| crystal | case | method | remark | distance from Er to N (the 3 nearest N) [Å] | stretching force constant between Er and N (the 3 nearest N) [eV/Å²] | distance from Er to N (the 4th nearest N) [Å] | stretching force constant between Er and N (the 4th nearest N) [eV/Å²] |
|---|---|---|---|---|---|---|---|
| GaN | Er on the Ga site, charge state q = 0 | hybrid DFT (HSE06) | from a small supercell, whose images affect the defect strongly | 2.14 | 12.4 | 2.17 | 10.5 |